{"compound": "Ti3NiTe6", "space_group": "R-3", "method": "r2SCAN+rVV10", "density of states within about 0.2 eV of the Fermi level [states/eV per atom]": 0.547}
{"compound": "PtTlSe", "space_group": "C2/m", "method": "HSE06 hybrid DFT", "density of states within about 0.2 eV of the Fermi level [states/eV per atom]": 0.089}
{"compound": "Y3Ni2Ag3", "space_group": "P-62m", "system": "+2% biaxial strain in the (0001) plane", "method": "r2SCAN meta-GGA", "remark": "doubtful: the average over energy may be far from the value at the Fermi level itself, and can even change the other way", "density of states within about 0.2 eV of the Fermi level [states/eV per atom]": 0.718}
{"compound": "NbV4Ir", "space_group": "F-43m", "method": "HISS", "density of states within about 0.2 eV of the Fermi level [states/eV per atom]": 0.843}
{"compound": "Pt2Ni2AgRu3", "space_group": "I4mm", "method": "HISS", "density of states within about 0.2 eV of the Fermi level [states/eV per atom]": 0.816}
{"compound": "Ni5CuGe2", "space_group": "R-3m", "method": "GGA-PBEsol", "density of states within about 0.2 eV of the Fermi level [states/eV per atom]": 0.626}
{"compound": "Ca2Ir4InGe3", "space_group": "P-4m2", "system": "-3.6% uniaxial strain along [001]", "method": "HISS", "density of states within about 0.2 eV of the Fermi level [states/eV per atom]": 0.310, "energy relative to the unstrained cell [meV/atom]": 6.356, "uniaxial stress, positive in tension [GPa]": -3.571}
{"compound": "ScCo2Ga", "space_group": "Cmcm", "system": "on the lattice of ScPt2Ga", "method": "HSE12s", "density of states within about 0.2 eV of the Fermi level [states/eV per atom]": 0.423, "spin polarisation near the Fermi level [%]": -6.40, "largest spin moment on one atom [μB]": 1.951}
{"compound": "Pb2Ti2O5", "space_group": "Pmmm", "method": "r2SCAN meta-GGA", "density of states within about 0.2 eV of the Fermi level [states/eV per atom]": 0.298}
{"compound": "NbC", "space_group": "P-6m2", "system": "+0.8% uniaxial strain along [0001]", "method": "HSE06 hybrid DFT", "density of states within about 0.2 eV of the Fermi level [states/eV per atom]": 0.609}
{"compound": "ordered Co2TaSi1.5Ge0.5", "space_group": "Amm2", "method": "r2SCAN+rVV10", "density of states within about 0.2 eV of the Fermi level [states/eV per atom]": 0.436}
{"compound": "Al3MoRu2", "space_group": "P4/mmm", "method": "GGA-PBEsol", "density of states within about 0.2 eV of the Fermi level [states/eV per atom]": 0.623, "shear modulus (Hill average) [GPa]": 102.0, "Young's modulus (Hill average) [GPa]": 262.4, "elastic constant C11 [GPa]": 319.7, "elastic constant C12 [GPa]": 155.4, "elastic constant C13 [GPa]": 152.9}
{"compound": "RuCuP", "space_group": "F-43m", "system": "on the lattice of RuPtP", "method": "SCAN", "density of states within about 0.2 eV of the Fermi level [states/eV per atom]": 0.528, "mean Fermi velocity [10⁵ m/s]": 5.990}
{"compound": "ordered ScP0.5Sb0.5", "space_group": "P6_3/mmc", "system": "on the lattice of Sc2PBi", "method": "TM", "density of states within about 0.2 eV of the Fermi level [states/eV per atom]": 0.532}
{"compound": "YPd2Zn", "space_group": "P6_3/mmc", "method": "LAK", "density of states within about 0.2 eV of the Fermi level [states/eV per atom]": 0.438}
{"compound": "VWCN", "space_group": "P3m1", "method": "revTPSS", "density of states within about 0.2 eV of the Fermi level [states/eV per atom]": 0.553}